Computed values

[SevenNet-0 (machine-learned potential)] Ca2Pd2In in C2/c: formation energy = -0.72 eV/atom
[rev-vdW-DF2] SeTe3W2 in P3m1, trigonal, neutral missing Se atom, relative to the pure elements, supercell of 24 atoms: E_f = 3.61 eV
[rev-vdW-DF2] Bi2S3 (bismuth sulfide) in R-3m, rhombohedral, nanosheet, N = 3 layers: cleaving energy = 0.30 J m-2
[PET-OMat-S (machine-learned potential)] Ge7Si5 in P3m1, trigonal, Si-site B (site 4 of 5), 1 out of 15: ΔE_sub = 0.90 eV